First-principles data

Within r2SCAN, a (1 0 0)-oriented YCo2Ge2 surface in I4/mmm, no. 139 (5.8-Å-thick slab) (remark: doubtful) is found to have an electronic density of states near the Fermi level (within about 0.2 eV) of 0.816 states/eV per atom.
a (1 1 0)-oriented SrRhAuGa2 surface in P4/nmm, no. 129 (6.5-Å-thick slab) was studied in r²SCAN+D3(BJ)-ATM, where its electronic density of states near the Fermi level (within about 0.2 eV) equals 0.479 states/eV per atom.
Within v2-sregTM, ZrIr2Si in Cmcm, no. 63 is found to have an electronic density of states near the Fermi level (within about 0.2 eV) of 0.582 states/eV per atom.
Cr3N in P6322, no. 182 was studied in r²SCAN+rVV10, where its electronic density of states near the Fermi level (within about 0.2 eV) equals 0.881 states/eV per atom.
Within PBEsol, the (001) surface of IrAl2 in Cmcm (23.1 Å film) is found to have an electronic density of states near the Fermi level (within about 0.2 eV) of 0.274 states/eV per atom.
WPt5Cu4 in P4/mmm, no. 123 was studied in PBEsol, where its electronic density of states near the Fermi level (within about 0.2 eV) equals 0.762 states/eV per atom, its polycrystalline shear modulus in the Voigt-Reuss-Hill approximation equals 90.11 GPa, its VRH Young's modulus equals 240.0 GPa, its elastic stiffness c11 equals 390.6 GPa, its elastic stiffness c12 equals 144.9 GPa and its elastic stiffness c13 equals 202.3 GPa.
Within TASK, the (001) surface of Au2Cu in I4/mmm (22.9 Å film) (remark: doubtful) is found to have an electronic density of states near the Fermi level (within about 0.2 eV) of 0.229 states/eV per atom.
The (010) surface of Zr4Ta2C5 in C2/m (9.7 Å film) was studied in PBEsol, where its electronic density of states near the Fermi level (within about 0.2 eV) equals 0.587 states/eV per atom.
Within r2SCAN, a (0 0 1)-oriented ScPdGa surface in Pnma, no. 62 (11.2-Å-thick slab) is found to have an electronic density of states near the Fermi level (within about 0.2 eV) of 0.738 states/eV per atom.
Within SCAN+rVV10, a (1 0 0)-oriented Pt8Ge surface in I4/mmm, no. 139 (8.3-Å-thick slab) is found to have an electronic density of states near the Fermi level (within about 0.2 eV) of 1.177 states/eV per atom.
Within HISS, a (1 0 0)-oriented LaGe surface in Cmcm, no. 63 (6.8-Å-thick slab) is found to have an electronic density of states near the Fermi level (within about 0.2 eV) of 0.724 states/eV per atom.
Within r2SCAN, a (1 1 0)-oriented Ti2MnFe surface in Fm-3m, no. 225 (8.3-Å-thick slab) (remark: doubtful) is found to have an electronic density of states near the Fermi level (within about 0.2 eV) of 0.875 states/eV per atom, a spin polarization ratio near the Fermi energy of -38.40 % and a largest local magnetic moment (spin contribution) of 3.389 μB.
Sc4ZrZn in P4/mmm, no. 123 was studied in HSE06, where its electronic density of states near the Fermi level (within about 0.2 eV) equals 0.761 states/eV per atom.
a (1 0 0)-oriented RuCo2Ni2 surface in C2/m, no. 12 (3.6-Å-thick slab) was studied in r2SCAN, where its electronic density of states near the Fermi level (within about 0.2 eV) equals 1.304 states/eV per atom, its spin polarization ratio near the Fermi energy equals -45.89 % and its largest local magnetic moment (spin contribution) equals 1.941 μB.
Within HSE06, a (0 1 0)-oriented Y2Fe2CSn2 surface in C2/m, no. 12 (8.1-Å-thick slab) is found to have an electronic density of states near the Fermi level (within about 0.2 eV) of 0.360 states/eV per atom, a spin polarization ratio near the Fermi energy of 29.76 % and a largest local magnetic moment (spin contribution) of 2.305 μB.
Within PBEsol, ZrTiPd2 in P4/mmm, no. 123 is found to have an electronic density of states near the Fermi level (within about 0.2 eV) of 0.933 states/eV per atom and a mean carrier speed at the Fermi energy of 3.725 10⁵ m/s.